DFT results

r2SCAN gives Li2HgSiSe4 (space group Pmn21) (remark: doubtful: it includes the strain energy of another functional's geometry) an energy of formation of -0.85 eV per atom.
TASK gives an indium atom occupying a zinc lattice site ($\mathrm{In_{Zn}}$) (site 2 of 2) in monoclinic BeZnTe$_2$ (space group No. 8) (substitution level 1/8) a net spin moment of the cell of 1.009 μB and a largest spin moment on one atom of 0.260 μB.
TPSSh predicts that a neutral francium monovacancy ($\mathrm{V_{Fr}}$) in cubic FrRbMnF$_6$ (space group No. 216) (calculated in a cell of 36 atoms) has a calculated widest gap near the Fermi level of 3.759 eV, a calculated gap between filled and empty levels of 0.329 eV, a net spin moment of the cell of 11 μB and a largest spin moment on one atom of 2.615 μB.
r2SCAN predicts that the (100) tetragonal YRhAu$_2$ surface (space group No. 119) (t$_{film}$ = 12.5 Å) has a work function of 3.82 eV.
HISS gives the (100) surface of Pd3Se2 (space group Cmcm) (7.1 Å film) (remark: doubtful) a density of states within about 0.2 eV of the Fermi level of 0.384 states/eV per atom.
HSE06 predicts that the (001) orthorhombic Nb$_8$Ir surface (space group No. 69) (t$_{film}$ = 13.7 Å) has a work function of 4.64 eV.
HSE06 gives orthorhombic MgSnO$_2$ (space group No. 40) a lattice constant a of 8.141 Å, a lattice constant b of 7.315 Å, a lattice constant c of 9.339 Å, a density of 4.180 g/cm³, a mean distance to the nearest neighbour of 2.016 Å and a shortest distance between two atoms of 1.974 Å.
r2SCAN+D3(BJ)-ATM predicts that a neutral calcium interstitial ($\mathrm{Ca_{i}}$) in tetragonal Cs$_2$CaH$_4$ (space group No. 139) (calculated in a cell of 35 atoms) (remark: doubtful: the moment doesn't fit the electron count, so bands are partly filled on this k-mesh) has a net spin moment of the cell of 1.111 μB and a largest spin moment on one atom of 0.146 μB.
r2SCAN predicts that tetragonal CrCuAl (space group No. 129) has a calculated band gap of 0.00 eV.
SevenNet-l3i5 (machine-learned potential) predicts that the (11-20) surface of Al5P2As2Sb (space group R3m) (6.0 Å film) has a surface energy of 0.69 J/m².
PBEsol gives the (101) tetragonal BaAl$_2$Ge$_2$ surface (space group No. 139) (t$_{film}$ = 16.1 Å) a density of states within about 0.2 eV of the Fermi level of 0.270 states/eV per atom.
HSE06 gives a neutral Pd vacancy (site 3 of 4) in HfPd9Sn2 (space group P4/mmm) (24-atom cell, from the pure elements) (remark: doubtful: it includes the strain energy of another functional's geometry) a defect formation energy of 1.68 eV.
r2SCAN gives Pt substituting for Ag (6-fold site) in YAg5 (space group F-43m) (1 in 20) a lattice constant a of 7.740 Å, a mean distance from the doped site to its 6 nearest neighbours of 2.751 Å and a change in volume per atom of -0.579 %.
HSE06 predicts that neutral interstitial nitrogen ($\mathrm{N_{i}}$) in tetragonal CaLa$_2$Zn (space group No. 123) (calculated in a cell of 32 atoms) has a density of states within about 0.4 eV of the Fermi level of 0.728 states/eV per atom.
r2SCAN predicts that the (0001) rhombohedral Pd$_3$Zn$_2$Al$_2$ surface (space group No. 166) (t$_{film}$ = 20.4 Å) has a density of states within about 0.2 eV of the Fermi level of 0.287 states/eV per atom.
HSE06 predicts that Al substituting for Ni (next to 1 Co, 1 Ge, 7 Ni and 4 Si) in CoNi7Si2Ge2 (space group Pm) (1 in 14) has a substitution energy of 0.59 eV.
r2SCANh gives tetragonal ZrGeO$_4$ (zirconium orthogermanate) (space group No. 88) a calculated widest gap near the Fermi level of 5.492 eV and a calculated gap between filled and empty levels of 5.492 eV.
BEEF-vdW gives a neutral platinum monovacancy ($\mathrm{V_{Pt}}$) in rhombohedral Sc$_4$Pt$_2$AgCu (space group No. 166) (calculated in a cell of 32 atoms) a density of states within about 0.4 eV of the Fermi level of 0.793 states/eV per atom.
r2SCAN+rVV10 gives a neutral germanium antisite on the silicon site ($\mathrm{Ge_{Si}}$) (site 1 of 5) in monoclinic Ge$_2$Si$_9$C (space group No. 8) (calculated in a cell of 48 atoms) (remark: doubtful: the cell isn't fully relaxed) a calculated widest gap near the Fermi level of 0.537 eV and a calculated gap between filled and empty levels of 0.537 eV.
HSE06 predicts that tetragonal BaCuSeF (space group No. 129) has a calculated smallest direct gap of 2.605 eV. When BaCuSeF (P4/nmm) is measured, the band gap is 3.0 eV (P4/nmm, 298 K, bulk, undoped).
PBEsol gives a neutral scandium monovacancy ($\mathrm{V_{Sc}}$) in a sheet of ScInS$_3$ (calculated in a cell of 20 atoms) (remark: doubtful: the cell, or its vacuum, may be too small for this result) an electron affinity of 5.84 eV.
HSEsol gives the (100) monoclinic CaMg$_2$Zn$_9$ surface (space group No. 12) (t$_{film}$ = 8.5 Å) a work function of 4.22 eV.
r2SCAN+SOC predicts that orthorhombic Pd$_2$Au$_2$Zn (space group No. 69) has a volume of 15.5 Å³ per atom.
PBEsol gives substitutional tin ($\mathrm{Sn_{Al}}$) in hcp aluminium (space group No. 194) (substitution level 1/48) a density of states within about 0.4 eV of the Fermi level of 0.451 states/eV per atom.
PET-OMAD-S (machine-learned potential) gives a zinc atom occupying an indium lattice site ($\mathrm{Zn_{In}}$) (site 3 of 3) in triclinic In$_3$Ga$_5$P$_2$As$_6$ (space group No. 1) (substitution level 1/6) a substitution energy of 0.17 eV.
PBEsol gives monoclinic AgSeF$_5$ (space group No. 9) a lattice constant a of 8.277 Å, a lattice constant b of 6.615 Å and a lattice constant c of 8.600 Å.
rVV10 gives tetragonal MnFeS$_2$ (space group No. 115) (remark: doubtful) an energy of formation of -0.58 eV per atom.
r2SCAN+SOC predicts that neutral interstitial helium ($\mathrm{He_{i}}$) in hexagonal Mg$_{14}$InBi (space group No. 187) (vs. pure elements, 48 atoms/cell) (remark: doubtful: it includes the strain energy of another functional's geometry) has a defect formation energy of 1.80 eV.
r2SCAN+SOC gives monoclinic In$_2$Al$_3$PAs$_4$ (space group No. 8) a mean electron mass of 0.11 electron masses.
r2SCAN gives Cd substituting for Fe in cubic BaFeO3 (space group Pm-3m) (1 in 7) (remark: doubtful: the result may have an error that comes from the set-up or the analysis) a largest spin moment on one atom of 2.977 μB.
HSE06 gives a neutral lead antisite on the sulfur site ($\mathrm{Pb_{S}}$) in hexagonal Ta$_3$PbS$_6$ (space group No. 193) (calculated in a cell of 40 atoms) a density of states within about 0.4 eV of the Fermi level of 0.238 states/eV per atom.
PBEsol gives Ag substituting for Pt in LaPtPdGa2 (space group Cmme) (1 in 6) a density of states within about 0.4 eV of the Fermi level of 0.624 states/eV per atom.